DFT results

SnSb2Te4, sheet, +1.2% biaxial strain in its plane by DFT (PBE) => lowest optical phonon frequency at Γ (imaginary shown as negative) 29.74 cm^-1
In2AlGaO6 (R3) by DFT (PBE) => lowest optical phonon frequency at Γ (imaginary shown as negative) 134.7 cm^-1, average ε∞ 4.497, direction-averaged n(0) 2.121
N7Sc6Y (R-3m) by PET-OMat-S (machine-learned potential) => lowest optical phonon frequency at Γ (imaginary shown as negative) 86.58 cm^-1
CdHgS2 (P-4m2), -2% uniaxial strain along [110] by DFT (PBEsol) => lowest optical phonon frequency at Γ (imaginary shown as negative) 33.70 cm^-1
C4Nb2TaV (R3m) by MACE-MPA-0 (machine-learned potential) => lowest optical phonon frequency at Γ (imaginary shown as negative) 99.05 cm^-1
Pb2S2SeSn (I4mm) by MACE-MPA-0 (machine-learned potential) => lowest optical phonon frequency at Γ (imaginary shown as negative) -94.59 cm^-1
ScVZn2 (P4/mmm) by SevenNet-l3i5 (machine-learned potential) => lowest optical phonon frequency at Γ (imaginary shown as negative) 159.9 cm^-1
CdS2Zn (P-4m2), on the lattice of CdZnSe2 by DFT-LDA => lowest optical phonon frequency at Γ (imaginary shown as negative) 78.26 cm^-1
SnSiGe2O8 (P2/m), +2.25% shear strain between [001] and [010] by DFT (PBE) => lowest optical phonon frequency at Γ (imaginary shown as negative) 140.2 cm^-1
EuGe2-type CaSi2 (P-3m1), -0.75% biaxial strain in the (11-20) plane by DFT-LDA => lowest optical phonon frequency at Γ (imaginary shown as negative) 194.0 cm^-1
zinc-blende boron nitride, -2% biaxial strain in the (001) plane by CHGNet 0.3.0 (machine-learned potential) => lowest optical phonon frequency at Γ (imaginary shown as negative) 793.8 cm^-1
AlB4Zr (Pmmm), +2% biaxial strain in the (001) plane by PET-MAD-S 1.6 (machine-learned potential) => lowest optical phonon frequency at Γ (imaginary shown as negative) 124.6 cm^-1
MgY2Te4 (P-6m2), -1% biaxial strain in the (0001) plane by MACE-MPA-0 (machine-learned potential) => lowest optical phonon frequency at Γ (imaginary shown as negative) 30.44 cm^-1
LaNaO6Zr2 (P4/mmm) by MACE-MPA-0 (machine-learned potential) => lowest optical phonon frequency at Γ (imaginary shown as negative) -97.17 cm^-1
Ta5W2C7 (R-3m) by PET-OMat-S (machine-learned potential) => lowest optical phonon frequency at Γ (imaginary shown as negative) 47.45 cm^-1
1T-nickel ditelluride (P-3m1), -0.75% biaxial strain in the (10-10) plane by DFT-LDA => lowest optical phonon frequency at Γ (imaginary shown as negative) 87.40 cm^-1